Calculated properties

When the dissociation of gaseous Sr(OH) into Sr and OH is calculated with PBE0-D3(BJ)//ωB97X-D3(BJ) (remark: not checked against measurements), the bond dissociation energy at 0 K is 4.07 eV. We ran r2SCAN-D4//ωB97X-D3(BJ) on Mo(O)H → MoO + H (gas phase) (remark: not checked against measurements) and found that its bond dissociation energy at 0 K is 2.89 eV. When the gas-phase dissociation AsMe2(iPr) → AsMe2 + iPr is calculated with PBE0-D3(BJ)//ωB97X-D3(BJ) (remark: not checked against measurements), the bond dissociation energy at 0 K is 2.42 eV. When the gas-phase dissociation AsH2Et → AsH2 + C2H5 is calculated with B2GP-PLYP-D3(BJ)//ωB97X-D3(BJ) (remark: not checked against measurements), the bond dissociation energy at 0 K is 2.51 eV. When the gas-phase dissociation Ti(SH)3 → Ti(SH)2 + SH is calculated with CCSD(T)//ωB97X-D3(BJ) (remark: not checked against measurements), the bond dissociation energy at 0 K is 3.51 eV. When the gas-phase dissociation Nb(NtBu)Br → NbBr + NtBu is calculated with B2GP-PLYP-D3(BJ)//ωB97X-D3(BJ) (remark: not checked against measurements), the bond dissociation energy at 0 K is 5.82 eV. We ran r2SCAN-D4//ωB97X-D3(BJ) on the gas-phase dissociation SiMe2(NCO) → SiMe(NCO) + CH3 (remark: not checked against measurements) and found that its bond dissociation energy at 0 K is 2.52 eV. When the gas-phase dissociation AsHF2 → AsHF + F is calculated with r2SCAN-D4//ωB97X-D3(BJ) (remark: not checked against measurements), the bond dissociation energy at 0 K is 4.59 eV. We ran PBE0-D3(BJ)//ωB97X-D3(BJ) on gas-phase YO(OH) fragmentation yielding YO and OH (remark: not checked against measurements) and found that its bond dissociation energy at 0 K is 4.46 eV. We ran B2GP-PLYP-D3(BJ)//ωB97X-D3(BJ) on gas-phase GaH$_3$(AsH$_3$) fragmentation yielding GaH$_3$ and AsH$_3$ (remark: not checked against measurements) and found that its bond dissociation energy at 0 K is 0.42 eV. When homolytic cleavage of the Sn–Cl bond in gaseous SnCl is calculated with PBE0-D3(BJ)//ωB97X-D3(BJ) (remark: not checked against measurements; an atom's spin-orbit lowering may be too small), the bond dissociation energy at 0 K is 3.89 eV. When the gas-phase dissociation SiH3(StBu) → SiH3 + StBu is calculated with PBE0-D3(BJ)//ωB97X-D3(BJ) (remark: not checked against measurements), the bond dissociation energy at 0 K is 3.51 eV. We ran PBE0-D3(BJ)//ωB97X-D3(BJ) on the gas-phase dissociation BCl2(O2CH) → BCl2 + O2CH (remark: not checked against measurements) and found that its bond dissociation energy at 0 K is 5.35 eV. We ran B2GP-PLYP-D3(BJ)//ωB97X-D3(BJ) on the gas-phase dissociation GaF3(CO) → GaF3 + CO (remark: not checked against measurements) and found that its bond dissociation energy at 0 K is 0.54 eV. We ran PBE0-D3(BJ)//ωB97X-D3(BJ) on the gas-phase dissociation nPrCHO → CH2CH2CHO + CH3 (parent molecule: butanal) (remark: not checked against measurements) and found that its bond dissociation energy at 0 K is 3.67 eV. We ran PBE0-D3(BJ)//ωB97X-D3(BJ) on the gas-phase dissociation PO(OMe)2 → PO(OMe) + OCH3 (remark: not checked against measurements) and found that its bond dissociation energy at 0 K is 1.89 eV.